* t-HfO2:Sr (P42/nmc) with 9.38% Sr on the cation sublattice and 4.69% charge-compensating V_O on the O sublattice, 0 GPa, Hf29Sr3O61 quasirandom supercell, single configuration: HSE06 (remark: not checked against measurements; the tetragonal cell is distorted, and is tetragonal only on average) computed band gap E_g (counting any defect levels) 5.84 eV
* Y/Nb co-doped tetragonal ZrO2 (P42/nmc) with 6.25% Y and 6.25% Nb on the cation sites, 0 GPa, Zr28Y2Nb2O64 quasirandom supercell, single configuration: HSE06 (remark: not checked against measurements) computed band gap E_g (counting any defect levels) 4.99 eV
* zb-GaN:Sr,Ti with Sr on 12.5% and Ti on 12.5% of cation sites, 0 GPa, Ga36Sr6Ti6N48 quasirandom supercell, single configuration: HSE06 on r2SCAN+rVV10 geometries (remark: this method missed its lab check) computed band gap E_g (counting any defect levels) 2.32 eV
* orthorhombic Hf0.5Zr0.5O2 (Pbcn, nonpolar) doped with 3.12 cation% Ta and 1.56 anion% N, 0 GPa, Zr16Hf15TaO63N quasirandom supercell, single configuration: HSE06 on r2SCAN+rVV10 geometries (remark: not checked against measurements) computed band gap E_g (counting any defect levels) 5.29 eV
* wurtzite AlN with Sc on 41.7% of the cation sites, stress-free, one quasi-random Al28Sc20N48 cell, lowest unconstrained path found for polarization reversal in 48 formula units: HSE06 on r2SCAN+rVV10 geometries computed band gap E_g (at the transition state) 2.58 eV
* non-polar orthorhombic (Pbcn) Hf0.5Zr0.5O2 with C on 6.25% of the cation sites, stress-free, one quasi-random Hf15Zr15C2O64 cell: HSE06 on r2SCAN+rVV10 geometries (remark: not checked against measurements) computed band gap E_g (counting any defect levels) 5.70 eV
* 180° ferroelectric domain wall lying in the (21-30) plane of wurtzite AgI, IDB* model, kink interval 2½ cells, step mechanism: kink motion, biaxial strain (in the plane perpendicular to the polarization axis): +3%: HSE06 on r2SCAN+rVV10 geometries (remark: not checked against measurements; small changes of the gap are unreliable) computed band gap E_g (of a single domain, on the supercell's k-mesh) 2.56 eV, computed band gap E_g (with the walls, on the supercell's k-mesh) 2.51 eV, ΔE_VBM relative to a single domain -0.01 eV, conduction band edge relative to a single domain's -0.06 eV
* rutile-type TiO2 with 2 substitutional Y on the Ti sublattice and 1 vacancy on the O sublattice per 8-formula-unit cell, lowest-energy configuration found, (101) film coherently strained to RuO2, space group P1: HSE06 on r2SCAN+rVV10 geometries (remark: not checked against measurements; the rutile cell is partly reconstructed) computed band gap E_g 4.21 eV